Calculated properties

an isolated Ir⁰–Tl⁰ atom pair (most stable electronic state found, E = 0 for the dissociated atoms) was studied in scalar-relativistic PBE0 (remark: not checked against measurements), where its pair potential V(r) at r = 1 Å equals 360.6 eV and its pair potential V(r) at r = 1.1 Å equals 230.5 eV.

an isolated Fe⁰–Rb⁰ atom pair (most stable electronic state found, E = 0 for the dissociated atoms) was studied in scalar-relativistic PBE0 (remark: not checked against measurements), where its pair potential V(r) at r = 1.2 Å equals 45.01 eV, its pair potential V(r) at r = 1.3 Å equals 29.11 eV, its pair potential V(r) at r = 1.4 Å equals 18.99 eV, its pair potential V(r) at r = 1.5 Å equals 12.54 eV, its pair potential V(r) at r = 1.6 Å equals 8.498 eV and its pair potential V(r) at r = 1.8 Å equals 3.901 eV.

Within scalar-relativistic ωB97M-V, an isolated Zn⁰–Cs⁰ atom pair (most stable electronic state found, E = 0 for the dissociated atoms) (remark: not checked against measurements) is found to have a pair potential V(r) at r = 0.7 Å of 775.4 eV, a pair potential V(r) at r = 0.8 Å of 469.0 eV, a pair potential V(r) at r = 0.9 Å of 286.1 eV, a pair potential V(r) at r = 1 Å of 179.1 eV, a pair potential V(r) at r = 1.1 Å of 116.0 eV and a pair potential V(r) at r = 1.2 Å of 77.57 eV.

an isolated S⁰–Y⁰ atom pair (most stable electronic state found, E = 0 for the dissociated atoms) was studied in scalar-relativistic MP2 (remark: not checked against measurements), where its pair potential V(r) at r = 0.5 Å equals 1205.4 eV, its pair potential V(r) at r = 0.6 Å equals 685.2 eV, its pair potential V(r) at r = 0.7 Å equals 426.5 eV, its pair potential V(r) at r = 0.8 Å equals 279.4 eV, its pair potential V(r) at r = 0.9 Å equals 184.8 eV and its pair potential V(r) at r = 1 Å equals 121.0 eV.

Within scalar-relativistic MP2, an isolated Kr⁰–Au⁰ atom pair (most stable electronic state found, E = 0 for the dissociated atoms) (remark: not checked against measurements) is found to have a pair potential V(r) at r = 0.5 Å of 3355.1 eV, a pair potential V(r) at r = 0.6 Å of 1788.8 eV, a pair potential V(r) at r = 0.7 Å of 1036.3 eV, a pair potential V(r) at r = 0.8 Å of 628.6 eV, a pair potential V(r) at r = 0.9 Å of 386.8 eV and a pair potential V(r) at r = 1 Å of 240.3 eV.

an isolated K⁰–Pb⁰ atom pair (most stable electronic state found, E = 0 for the dissociated atoms) was studied in scalar-relativistic r2SCAN (remark: not checked against measurements), where its pair potential V(r) at r = 0.3 Å equals 8956.5 eV, its pair potential V(r) at r = 0.35 Å equals 6040.8 eV, its pair potential V(r) at r = 0.4 Å equals 4184.6 eV, its pair potential V(r) at r = 0.45 Å equals 2973.8 eV, its pair potential V(r) at r = 0.5 Å equals 2174.8 eV and its pair potential V(r) at r = 0.6 Å equals 1243.6 eV.

Within scalar-relativistic ωB97M-V, an isolated V⁰–W⁰ atom pair (most stable electronic state found, E = 0 for the dissociated atoms) (remark: not checked against measurements) is found to have a pair potential V(r) at r = 0.3 Å of 9475.7 eV, a pair potential V(r) at r = 0.35 Å of 6315.3 eV, a pair potential V(r) at r = 0.4 Å of 4300.0 eV, a pair potential V(r) at r = 0.45 Å of 2994.3 eV, a pair potential V(r) at r = 0.5 Å of 2139.5 eV and a pair potential V(r) at r = 0.6 Å of 1161.4 eV.

an isolated Li⁰–Zr⁰ atom pair (most stable electronic state found, E = 0 for the dissociated atoms) was studied in scalar-relativistic r2SCAN (remark: not checked against measurements), where its pair potential V(r) at r = 0.35 Å equals 768.2 eV, its pair potential V(r) at r = 0.4 Å equals 554.5 eV, its pair potential V(r) at r = 0.45 Å equals 405.3 eV and its pair potential V(r) at r = 0.5 Å equals 301.2 eV.

an isolated Zn⁰–La⁰ atom pair (most stable electronic state found, E = 0 for the dissociated atoms) was studied in scalar-relativistic PBE0 (remark: not checked against measurements), where its pair potential V(r) at r = 1.3 Å equals 49.50 eV, its pair potential V(r) at r = 1.4 Å equals 33.68 eV, its pair potential V(r) at r = 1.5 Å equals 23.04 eV, its pair potential V(r) at r = 1.6 Å equals 15.87 eV, its pair potential V(r) at r = 1.8 Å equals 7.668 eV and its pair potential V(r) at r = 2 Å equals 3.517 eV.

Within scalar-relativistic PBE0, an isolated Cl⁰–Hf⁰ atom pair (most stable electronic state found, E = 0 for the dissociated atoms) (remark: not checked against measurements) is found to have a pair potential V(r) at r = 0.3 Å of 7156.9 eV, a pair potential V(r) at r = 0.35 Å of 4777.0 eV, a pair potential V(r) at r = 0.4 Å of 3306.7 eV, a pair potential V(r) at r = 0.45 Å of 2330.7 eV, a pair potential V(r) at r = 0.5 Å of 1666.1 eV and a pair potential V(r) at r = 0.6 Å of 905.9 eV.

Within scalar-relativistic ωB97M-V, an isolated Be⁰–Ga⁰ atom pair (most stable electronic state found, E = 0 for the dissociated atoms) (remark: not checked against measurements) is found to have a pair potential V(r) at r = 1.4 Å of 6.124 eV, a pair potential V(r) at r = 1.5 Å of 4.151 eV, a pair potential V(r) at r = 1.6 Å of 2.799 eV, a pair potential V(r) at r = 1.8 Å of 1.069 eV, a pair potential V(r) at r = 2 Å of 0.089 eV and a pair potential V(r) at r = 2.2 Å of -0.312 eV.

an isolated H⁰–As⁰ atom pair (most stable electronic state found, E = 0 for the dissociated atoms) was studied in scalar-relativistic r2SCAN (remark: not checked against measurements), where its pair potential V(r) at r = 0.05 Å equals 6442.9 eV, its pair potential V(r) at r = 0.07 Å equals 4043.1 eV, its pair potential V(r) at r = 0.1 Å equals 2376.3 eV, its pair potential V(r) at r = 0.125 Å equals 1662.7 eV, its pair potential V(r) at r = 0.15 Å equals 1215.4 eV and its pair potential V(r) at r = 0.2 Å equals 699.5 eV.

Within scalar-relativistic PBE0, an isolated Ne⁰–Al⁰ atom pair (most stable electronic state found, E = 0 for the dissociated atoms) (remark: not checked against measurements) is found to have a pair potential V(r) at r = 1.5 Å of 3.435 eV, a pair potential V(r) at r = 1.6 Å of 2.438 eV, a pair potential V(r) at r = 1.8 Å of 1.314 eV, a pair potential V(r) at r = 2 Å of 0.737 eV, a pair potential V(r) at r = 2.2 Å of 0.411 eV and a pair potential V(r) at r = 2.4 Å of 0.221 eV.

Within scalar-relativistic r2SCAN, an isolated pair of neutral Fe and Br atoms (lowest electronic state found, relative to the separate atoms) (remark: not checked against measurements) is found to have a pair potential V(r) at r = 2 Å of -2.978 eV.

an isolated Cl⁰–Mo⁰ atom pair (most stable electronic state found, E = 0 for the dissociated atoms) was studied in scalar-relativistic CCSD(T) (remark: not checked against measurements), where its pair potential V(r) at r = 0.3 Å equals 5113.6 eV, its pair potential V(r) at r = 0.35 Å equals 3568.8 eV, its pair potential V(r) at r = 0.4 Å equals 2515.0 eV, its pair potential V(r) at r = 0.45 Å equals 1788.9 eV, its pair potential V(r) at r = 0.5 Å equals 1310.4 eV and its pair potential V(r) at r = 0.6 Å equals 758.8 eV.

Within scalar-relativistic MP2, an isolated Y⁰–Hg⁰ atom pair (most stable electronic state found, E = 0 for the dissociated atoms) (remark: not checked against measurements) is found to have a pair potential V(r) at r = 3 Å of -0.145 eV.